compound & space group & functional & result \\
\hline
tetragonal La₂Mg & #139 & r2SCAN & interband ε2 (3 eV) 8.6; interband ε2 (5 eV) 3.3 \\
C24H30Dy2O18P6 & P-1 & r²SCAN+rVV10 & mean Bader basin volume (Dy) 13.8 Å³; mean Bader basin volume (H) 5.5 Å³; mean Bader basin volume (C) 10.6 Å³; mean Bader basin volume (P) 3.5 Å³; mean Bader basin volume (O) 18.0 Å³ \\